First-principles data

rev-vdW-DF2 run on the reaction Pt(CH3)2(CO)2* → Pt(CH3)(CO)2* + CH3* on Si-terminated PtSi(011) (axes b < a < c) precovered with 5.7 Cl per nm², 1.58 nm² cell (remark: this method missed its lab check on clean surfaces' barriers) finished: energy of the transition state relative to the gas-phase reactant = 1.42 eV
optB88-vdW//rev-vdW-DF2 run on the reaction Co(CO)3(NO)* → Co(CO)3* + NO* on Co/Si-terminated CoSi2(110) (remark: the same calculation in rev-vdW-DF2 missed its lab check; the saddle has no imaginary mode on a rigid slab; it probably has a faster way to split; the top lies below the separated reactants or products) finished: energy of the transition state relative to the gas-phase reactant = -2.39 eV
rev-vdW-DF2 run on reaction Ru(C6H6)(tmm)* → Ru(tmm)* + C6H6* on Ru(0001) precovered with 7.5 CO per nm², 1.59 nm² cell, tmm: trimethylenemethane (remark: this method missed its lab check on clean surfaces' barriers; any barrier to entering the layer is left out; DFT didn't follow the whole path) finished: energy of the transition state relative to the gas-phase reactant = -0.88 eV
RPBE//rev-vdW-DF2 run on reaction chd* → cyclo[CH2CHCHCHCHCH]* + H* on Mo(110) precovered with 2.3 (EtCp) per nm², 1.75 nm² cell, chd: 1,3-cyclohexadiene (remark: any barrier to entering the layer is left out) finished: energy of the transition state relative to the gas-phase reactant = 1.57 eV
RPBE//rev-vdW-DF2 run on the reaction SiH2Cl2* → SiHCl2* + H* on Si-terminated tetragonal WSi2(112) precovered with 14.5 F per nm², 1.24 nm² cell (remark: the layer has a lower arrangement that the search missed; the surface itself rearranges; counts from the reactant's rearranged layer; may include a further rebuilding of the surface) finished: energy of the transition state relative to the gas-phase reactant = 2.24 eV, energy of the transition state less that on the clean surface, both relative to the gas = 1.75 eV
RPBE//rev-vdW-DF2 run on the reaction Al(C2H5)2(Cp)* → Al(C2H5)2* + (Cp)* on Al/Cu-terminated η2-CuAl(001) (axes b < c < a) finished: energy of the transition state relative to the gas-phase reactant = 0.38 eV
r²SCAN+rVV10//rev-vdW-DF2 run on reaction ScCp2Cl* → ScCp2* + Cl* on Al/Sc-terminated Al3Sc(111) precovered with 2.5 (Cp) per nm², 2.03 nm² of surface per periodic cell (remark: the same calculation in rev-vdW-DF2 missed its lab check on clean surfaces' barriers; the surface itself rearranges; any barrier to entering the layer is left out) finished: energy of the transition state relative to the gas-phase reactant = -0.15 eV
optB88-vdW//rev-vdW-DF2 run on CH₃CH(CH₃)OH* → CH₃CH(CH₃)O* + H* on Rh(111) precovered with 9.9 F/nm², 1.01 nm² of surface per periodic cell (remark: the same calculation in rev-vdW-DF2 missed its lab check on clean surfaces' barriers; any barrier to entering the layer is left out) finished: energy of the transition state relative to the gas-phase reactant = 0.08 eV
RPBE//rev-vdW-DF2 run on reaction MoH2Cp2* → MoHCp2* + H* on Si-terminated tetragonal MoSi2(112) precovered with 4.8 I per nm², 1.65 nm² of surface per periodic cell (remark: the surface itself rearranges; the layer rearranges into a higher form than its reference, and a lower one may exist; any barrier to entering the layer is left out) finished: energy of the transition state relative to the gas-phase reactant = 2.64 eV
RPBE//rev-vdW-DF2 run on reaction H2* → 2 H* on Al-terminated γ-TiAl(110) precovered with 7.3 I per nm², 1.37 nm² of surface per periodic cell (remark: the surface itself rearranges; counts from the reactant's rearranged layer; the search may have missed a lower arrangement of the layer; may include a further rebuilding of the surface; the saddle is mainly another motion than the bond's breaking) finished: energy of the transition state relative to the gas-phase reactant = 1.05 eV
r²SCAN+rVV10//rev-vdW-DF2 run on the reaction MoOCl3* → MoCl3* + O* on Si-terminated Mo5Si3(110) (remark: the same calculation in rev-vdW-DF2 missed its lab check; the barrier may be far too high, as the path may not begin at the reactant's lowest pose) finished: energy of the transition state relative to the gas-phase reactant = -2.91 eV
RPBE//rev-vdW-DF2 run on surface reaction SiH₃Cl* → SiH₂Cl* + H* over MnP-structured RhSi(011), Si-terminated, axes b < a < c, with a preadsorbed F density of 10.1 per nm², 1.58 nm² of surface per periodic cell (remark: the layer has a lower arrangement that the search missed; the saddle has no imaginary mode on a rigid slab; the surface itself rearranges; counts from the reactant's rearranged layer; may include a further rebuilding of the surface; any barrier to entering the layer is left out; the saddle is mainly another motion than the bond's breaking) finished: energy of the transition state relative to the gas-phase reactant = 0.59 eV
optB88-vdW//rev-vdW-DF2 run on the reaction N2H4* → 2 NH2* on Ir(111) precovered with 7.8 F per nm², 1.03 nm² cell (remark: the same calculation in rev-vdW-DF2 missed its lab check on clean surfaces' barriers; any barrier to entering the layer is left out) finished: energy of the transition state relative to the gas-phase reactant = -3.14 eV
RPBE//rev-vdW-DF2 run on the reaction SiH2I2* → SiHI2* + H* on Ni/Si-terminated NiSi(111) precovered with 5.2 I per nm², 1.16 nm² cell (remark: the layer rearranges into a higher form than its reference, and a lower one may exist) finished: energy of the transition state relative to the gas-phase reactant = 1.97 eV
rev-vdW-DF2 run on the reaction Al(EtCp)I2* → AlI2* + (EtCp)* on Al-terminated Ni2Al3(10-11) (remark: this method missed its lab check) finished: energy of the transition state relative to the gas-phase reactant = -2.39 eV
RPBE//rev-vdW-DF2 run on SiH(CH₃)₃* → SiH(CH₃)₂* + CH₃* on Pt(111) (remark: it probably has a faster way to split) finished: energy of the transition state relative to the gas-phase reactant = 1.61 eV